DFT results

Compound; Symmetry; Case; Method; Remark; Result
gas-phase reaction Al(C2H5)F2 → Al(CH2)F2 + CH3; -; -; ωB97M(2)//PBE0-D3(BJ); not checked against measurements; reaction enthalpy at 298 K 353.7 kJ/mol
4H-silicon carbide; -; S_Si, at the k site of Si, total magnetic moment 1 μ_B for q = -1 and 0 μ_B for q = -2; DFT (r2SCAN); "one charge would lose its carrier to a band; such barriers missed their lab check, and real ones can be far lower"; "classical capture barrier from the configuration-coordinate curves (electron capture at charge -1) 0.13 eV; Marcus capture barrier (electron capture at charge -1) 0.12 eV"
gaseous NiBr2; -; name: nickel dibromide; B2GP-PLYP-D3(BJ)//ωB97X-D3(BJ); "not checked against measurements; not a one-electron transition, so may not be a spectrum's first strong band"; "vertical electron affinity 3.56 eV; anion vertical detachment energy 3.68 eV"
boron carbide; Cm, monoclinic; Mo_i; r2SCAN with HSE06 band edges; "a lower state may be missing; a charge may not be stable"; "zero phonon line (electron capture at charge +1) 2.24 eV; relaxation energy (electron capture at charge +1) 0.15 eV; mean phonon energy (electron capture at charge +1) 86 meV; lower bound on the Huang Rhys factor (electron capture at charge +1) 1.8; classical barrier to nonradiative capture (electron capture at charge +1) 7.25 eV; emission width at 300 K (electron capture at charge +1) 0.28 eV"
aluminum replacing hafnium paired with a vacancy of oxygen at the 180-degree domain wall on (010) in polar orthorhombic (Pca21) Hf0.5Zr0.5O2; -; tetragonal pattern preserved, polar layers aligned, layered cation ordering along c, charge state +1, defect at (0, 0, 0) and (0.25, -0.25, 0.25) in the nonpolar parent cell, 3-fold coordinated O site, one defect per 53 Å² of wall area; HSE06 on r2SCAN+rVV10 geometries; "not checked against measurements; the defect partly reverses its neighbours; uncorrected for its images' field, which can attract the wall"; size of its energy difference between the two domains 0.571 eV
gas-phase dissociative electron attachment e⁻ + Ni(acac) → Ni⁻ + acac; -; acac: acetylacetonato; r2SCAN-D4//ωB97X-D3(BJ); not checked against measurements; thermochemical threshold energy at 0 K 3.15 eV
amorphous InGaZnO4 quenched at 3 K/ps; -; "O atom (neighbours Ga at 1.87 Å (which has 4 O), Ga at 1.88 Å (5 O), Zn at 1.99 Å (4 O); 2.63 Å from the defect) at interstitial H (charge 0; as H on metal; nearest metals Zn at 1.8 Å, Zn at 1.9 Å, Ga at 2.5 Å, Zn at 2.8 Å and Ga at 3.2 Å)"; HSE06 on r2SCAN geometries; "a learned potential made the glass; the structure isn't a minimum in HSE06; this form is never the stable one in HSE06"; "isotropic ¹⁷O hyperfine coupling -20.5 MHz; principal ¹⁷O hyperfine value (smallest in size) -9.1 MHz; principal ¹⁷O hyperfine value (middle in size) -9.2 MHz; principal ¹⁷O hyperfine value (largest in size) -43.1 MHz"
niobium phosphide; I41md, tetragonal; unsupported Ø 0.66 nm nanowire with [110] axial orientation, made, modeled as a periodic Nb5P5 cell of 10 atoms; PBEsol on rescaled r2SCAN geometries; "not checked against measurements; partly reconstructed from the ideal cut"; "excess energy over the bulk crystal (0 K) 1.086 eV/atom; excess energy per nominal surface area (0 K) 1.81 J/m²"
Cu2O; Pn-3m; F on O's site; G0W0 from r2SCAN + r2SCAN relaxation energies; "spin-orbit coupling matters here, and is left out; may be too deep; a charge may not be stable; the carriers probably lie mostly on the host's atoms; not converged with the cell's size; not checked against measurements"; transition level above valence band (+1/0) -0.18 eV
WC; P-6m2; free-standing 1.28 nm thick (0001) film, 9 atomic layers, both faces W-terminated, 300 K, current along [1-100]; PBEsol + non-self-consistent spin-orbit coupling on rescaled r2SCAN geometries; not checked against measurements; "ballistic conductance per width 7.05 G₀/nm; ballistic conductance per cross-sectional area 0.429 ×10¹⁵ S/m²; ratio to the bulk's ballistic conductance per area 1.44; ratio to the bulk's conductivity (at the same constant relaxation time) 1.46"
the reaction Rh(CH2CHCH2)3* → Rh(CH2CHCH2)2* + CH2CHCH2* on Rh(111) precovered with 5.7 NH per nm²; -; 1.57 nm² cell; harmonic transition-state theory on RPBE//rev-vdW-DF2; "any barrier to entering the layer is left out; no saddle, and the path may rise further; may be too fast, as any rise to the separated fragments isn't counted"; log10 of the reaction probability per collision from the gas (300 °C, if the layer doesn't block it) -20.6
gas-phase dissociative electron attachment e⁻ + Si(iPr)Cl3 → Si(iPr)Cl2 + Cl⁻; -; -; PBE0-D3(BJ)//ωB97X-D3(BJ); not checked against measurements; thermochemical threshold energy at 0 K 1.17 eV
fluorinated β-Ga2O3(010), with 11.6 F per nm²; -; "ligand transfer F* + Al(CH3)3 → CH3* + AlF(CH3)2, which hands CH3 to a top Ga atom (originally bonded to 3 F and 2 O; already with 1 CH3 in place of as many F), 1.37 nm² cell"; r2SCAN+rVV10; "not checked against measurements; the surface is metastable, as it has a lower form"; "reaction energy (from the separated reactants to the separated products) 0.54 eV; reaction energy (from the separated reactants to the separated products, in the surface's lowest form found) 0.35 eV"
tungsten disilicide; I4/mmm, tetragonal; C11b-type, under equal biaxial tensile strains in (100), zero stress normal to the plane; DFT (r2SCAN); past the first instability in r2SCAN; "volume change (at 10% biaxial strain) 15.1 %; volume change (at 11.4% biaxial strain) 16.9 %; volume change (at 12% biaxial strain) 17.5 %; volume change (at 13% biaxial strain) 18.3 %; volume change (at 14% biaxial strain) 17.4 %"
low-density amorphous SiO2; -; one triplet O2 molecule, at the bottleneck of one simulation cell, centered 3.19 Å from the nearest atom of the unperturbed glass, shortest guest–host contact O···O 3.19 Å; r2SCAN on r2SCAN+rVV10 geometries; "not checked against measurements; the glass is a bond-switching model; the search can miss sites where the gas takes an electron or reacts; what the saddle joins is unconfirmed; the top is approximate, as no saddle converged"; "barrier to permeation (highest point of the easiest path through the glass, relative to the free gas) -0.05 eV; barrier to diffusion (highest point of the easiest path through the glass, relative to the lowest site) 0.05 eV"
Si3Ge (P-4m2) doped with antimony to 2.5×10²⁰ cm⁻³ (2.08% of the germanium sites); -; ordered alloy, neutral dopants in a periodic supercell, undoped r2SCAN lattice parameters, without SOC; LAK on r2SCAN geometries; not checked against measurements; "band velocity relative to the undoped band's (corrected for the array's band folding, at the Fermi surface) 1; spectral weight kept by the unfolded band (at the Fermi surface) 97 %; share of the band on Sb (at the Fermi surface) 3.3 %; share of the band on the replaced atom before doping (at the Fermi surface) 0.9 %"
tantalum arsenide; I41md, tetragonal; free-standing (001) slab, 1.17 nm thick,, 8-atomic-layer slab, asymmetrically terminated with tantalum on top, at 300 K, conduction along the high-conductance in-plane <100> axis; PBEsol on rescaled r2SCAN geometries; "not checked against measurements; a lower magnetic state may have been missed"; "ballistic conductance per width (Fermi level shifted by -0.2 eV) 7.75 G₀/nm; ballistic conductance per width (Fermi level shifted by -0.1 eV) 8.00 G₀/nm; ballistic conductance per width (Fermi level shifted by +0.1 eV) 5.96 G₀/nm; ballistic conductance per width (Fermi level shifted by +0.2 eV) 5.44 G₀/nm"
Pt(111), with a quarter layer of O in fcc hollows (2×2); -; reaction RuCp2 → C10H9Ru* + H* (dissociative adsorption), 1.07 nm² cell; r2SCAN+rVV10; "its electronic state is in doubt; the saddle covers only a later part of the step"; "H-C distance at the transition state (a bond that the reaction breaks) 1.51 Å; lower bound on the transition state's imaginary frequency 356 cm-1"
niobium; Im-3m, cubic; Nb-site Si impurity at the screw dislocation (b = 1/2⟨111⟩), dislocation with b = 1/2⟨111⟩ lying along ⟨111⟩, defect–image distance 8.5 Å along the line; DFT (PBEsol); -; "distance from Si to its nearest atom (in the bulk) 2.8 Å; Löwdin charge of Si (in the bulk) -0.37 e"
SiHMe3 adsorbed on Si0.5Ge0.5(100)-(2×1), with one H on each dimer atom; -; 0.82 intact molecules per nm²; r2SCAN+rVV10; one random arrangement of the alloy; shortest nonbonded distance from adsorbate Si to surface H 3.08 Å
decomposition of the HCl adsorbate to Cl and H adatoms on aluminum-terminated Al3Ta(110); -; -; optB88-vdW//rev-vdW-DF2; the same calculation in rev-vdW-DF2 missed its lab check; "activation barrier from the adsorbed reactant 0.18 eV; energy of the transition state relative to the gas-phase reactant -0.12 eV"
reaction CH2CH* + O* → CH2C* + OH* on the Co(0001) surface; -; -; RPBE//rev-vdW-DF2; not checked against measurements; reaction energy (each species adsorbed separately) -0.03 eV
intermediate of the gas-phase ligand exchange Pt(acac)2 + Si2H6 → PtH(acac) + CH3C(O)CHC(CH3)OSiH2SiH3; -; "singlet, whose only reacting bonds are the old Pt-O and the new Pt-H; acac: acetylacetonate"; r2SCAN-D4//ωB97X-D3(BJ); not checked against measurements; enthalpy at 298 K relative to the separated reactants -64.7 kJ/mol
gas-phase ligand exchange between SnCl4 and AlI3 to form SnCl3I and AlClI2; -; -; ωB97X-D3(BJ); -; "reaction entropy at 298 K and 1 bar 21.0 J/(mol K); zero-point contribution to the reaction enthalpy 0.0 kJ/mol"
O (interstitial) at the WSi2(110)∥SiC(111) coincidence interface (tetragonal WSi2, Si-terminated 3C-SiC); -; areal solute density 1/0.71 nm⁻², commensurate 4:9 surface cells, θ = 0.2°, ε(SiC) = -1.7%, -2.5%; DFT (r2SCAN); "not checked against measurements; an idealized interface, with no sites tried inside the SiC"; free-surface segregation energy from an interstitial site in bulk WSi2 (negative if bound) (solute on the WSi2 fracture surface) -4.94 eV
hafnon (hafnium silicate); -; N_O–P_Si complex, charge -2, Cs symmetry, local vibrational mode: the 3rd highest of 3, in a phonon gap; PBEsol at r2SCAN's lattice; its lab check passed, but had no case like this; harmonic wavenumber 761 cm-1
N on O's site in amorphous In-Ga-Zn oxide (In:Ga:Zn = 4:1:1); -; at an O site originally bonded to Ga at 2.00 Å, Zn at 2.07 Å, In at 2.27 Å, In at 2.30 Å, Fermi level at the conduction band minimum, against ½N2 and ½O2; hybrid DFT (HSE06); "a learned potential made the glass; not checked against measurements, and a related check on crystals missed; a single hole may be bound too weakly; one site in one model; includes a lasting rearrangement of the glass"; formation energy (charge 0) 5.00 eV
bare buckled-dimer Si(100)-p(2×2) surface; -; band of the symmetric C-H stretch of CH3 bonded to Si (3 modes per cell) at the reacting site after the step SiMe3Cl → SiMe3* + Cl*, cell area 1.2 nm²; DFT (PBEsol); the product may have lower forms; harmonic wavenumber (intensity-weighted mean) 2937 cm-1
SiO2/Si0.75Ge0.25(001) interface with the Si0.75Ge0.25 strained to Si; -; Si dangling bond (backed by two Si and one Ge, a centre of the Pb family) near the interface, 0.9 Å into the Si0.75Ge0.25 from interface 1, total charge 0, reaction: Si-H + H2O → Si-OH + H2; r2SCAN+rVV10 + transition-state theory with a kT/h prefactor; "one path at one site in one model; an end point may not be fully relaxed; the reactants have a lower arrangement; not checked against measurements"; "log10 of the zero-point-corrected forward rate per second (at 125 °C) -2.6; log10 of the zero-point-corrected forward rate per second (at 400 °C) 4.0"
perovskite-type CaTiO3 in which aluminum replaces 1 of the titanium atoms and fluorine replaces 1 of the oxygen atoms in 8 formula units; -; lowest-energy config. found, stress = 0, SG P1, pseudocubic a ≤ b ≤ c, single domain, 0 K, const. strain; r2SCAN+rVV10 with PBEsol's Born charges and ε∞; "this method missed its lab check; the cell is polar, so this may be a frozen ferroelectric's response; r2SCAN+rVV10 overestimates undoped CaTiO3's permittivity"; "permittivity between fields of ±1 MV/cm (along c) 139; polarization induced by 1 MV/cm (along c, in the stiffer sense) 9.16 μC/cm²; energy density stored at 1 MV/cm (along c, in the stiffer sense) 3.84 J/cm³; polarization induced by 1 MV/cm (along c, in the softer sense) 15.24 μC/cm²; energy density stored at 1 MV/cm (along c, in the softer sense) 5.99 J/cm³"
F⁻ + CF2ClCF2⁺ ion-pair channel of gas-phase C2F5Cl under electron impact; -; parent molecule: chloropentafluoroethane; r2SCAN-D4//ωB97X-D3(BJ); not checked against measurements; thermochemical threshold energy at 0 K 10.79 eV
amorphous In-Ga-Zn oxide (In:Ga:Zn = 1:2:1); -; O atom (bonded to 1 In and 2 Ga at 1.83 to 2.29 Å), defect-free, quenched sample 3; LAK on r2SCAN geometries; "such values missed their lab check; a learned potential made the glass"; quadrupole coupling C_Q of ¹⁷O 4.75 MHz